Simulation summary

crystal, case, theory, result
the first transition state in the aqueous cleavage of the Si-N bond of Si(NH2)3-NHSi(OH)3 (a cluster model of silicon nitride) by HF2⁻, "3 further explicit waters, etchant at 1 mol/L, associative path; at this point: Si-F forms", B3LYP-D4/C-PCM, distance between the central Si and the leaving N 1.714 angstrom; modulus of the imaginary frequency ωi 144 cm-1; forming Si–F bond distance 2.381 angstrom; angle of the bond being formed to the leaving-group bond 80 degrees
transition state of the gas-phase ligand exchange Si(CH3)3(N(CH3)2) + Al(CH3)3 → Si(CH3)4 + Al(N(CH3)2)(CH3)2, singlet path, ωB97X-D3(BJ), bond-breaking Si···N distance 2.08 angstrom; Mayer bond index of the breaking Si···N bond 0.54; bond-breaking Al···C distance 2.12 angstrom; Mayer bond index of the breaking Al···C bond 0.56; forming Si–C bond length 2.22 angstrom; Mayer bond order of the incipient Si···C bond 0.59
fifth transition state in the aqueous cleavage of the Si-N bond of Si(NH2)F2-NHSiH3 (a cluster model of silicon nitride) by H3PO4, "3 further explicit waters, etchant at 1 mol/L, associative path; at this point: Si-N breaks", B3LYP-D4/C-PCM, distance between the central Si and the leaving N 3.064 angstrom; modulus of the imaginary frequency ωi 72 cm-1
"2nd TS of Si-N scission in SiCN wet etching (etchant H₃PO₄, water solvent, cluster model Si(CH₃)₂(NH₂)-NHSiH₃)", "3 further explicit waters, etchant at 1 mol/L, associative path; at this point: H transfer", B3LYP-D4/C-PCM, distance between the central Si and the leaving N 1.823 angstrom; modulus of the imaginary frequency ωi 792 cm-1